{"formula": "GeSiC", "sg": "I41md", "case": "(110) surface, 7.1 Å film", "xc": "rev-vdW-DF2", "ionisation energy [eV]": 5.26}